Calculated properties

Crystal, System, Theory, Mean separation of the defect's carbon atom from 2 neighbouring oxygen atoms [Å]
corundum (Al2O3), "C_O–Zn_Al center, charge state +2, C1 symmetry", HSE06 at r²SCAN's lattice, 1.414